Computed values

[RPBE] 3-atom Ru cluster on Ru(0001), with a quarter layer of O in hcp hollows (2×2), lowest form found, including any reaction with the surface (remark: the same calculation in r2SCAN+rVV10 missed its lab check; it reacts with the surface, and a lower structure may well be missing): energy gain per atom on clustering of isolated adatoms (positive if clustering is favourable) = 1.43 eV, formation energy per atom relative to the bulk metal = 0.99 eV, mean adsorption energy per atom relative to free atoms (positive = exothermic) = 4.99 eV
[DD-PBE0 on HSE06 geometries] baddeleyite-type HfO2, La-for-Hf substitution (La_Hf), charge 0, spin 1/2, about C1 symmetry, nucleus: Hf with 7 O at 2.03 to 2.22 Å, 3.12 Å from the atom with the most spin: atomic spin population (Voronoi partitioning) = -0.004 electrons